Computed values

## Co (Fm-3m), adsorbed atomic N on the (111) surface, unreconstructed, with the B step (close-packed, with a triangular microfacet), on the vicinal (332) surface with terraces 11.3 Å wide, one N per 7.3 Å of step, with N in the terrace's middle, in an hcp hollow, bonded to 3 Co of the terrace
r2SCAN+rVV10 on rescaled PBEsol geometries results
μ(N): 0.1 μ_B

## carbon (Fd-3m), N substituting for C at an intrinsic stacking fault (ISF) on (111), net charge 0, dopant plus its carrier, as at high doping levels
r²SCAN results
magnetic moment of N at the site nearest the fault plane: 0.17 μ_B
magnetic moment of the nitrogen atom at a site remote from the fault plane: 0.18 μ_B